The (111) surface plane of orthorhombic ZnIn2SnO6 [Ibca, #73] was studied in DFT (r2SCAN), where its IP equals 6.39 eV.

The (001) surface plane of tetragonal Li2SrHfO4 [I-42m, #121] was studied in DFT (r2SCAN), where its IP equals 5.21 eV.

Within DFT (r2SCAN), the (110) surface plane of orthorhombic ZnIn2SnN4 [Pmn2_1, #31] is found to have an IP of 5.50 eV.

Within DFT (r2SCAN), the (001) surface of Ta2N3F [C2/m] is found to have an IP of 7.89 eV.

The (11-20) surface of beta-tridymite SiO2 [P63/mmc] was studied in DFT (r2SCAN), where its IP equals 8.69 eV. As measured, SiO2 (amorphous) has an ionisation energy of 9.4 eV.

Within DFT (r2SCAN), the (010) surface plane of orthorhombic Mg2Zn2InNS4 [Pca2_1, #29] is found to have an IP of 6.77 eV.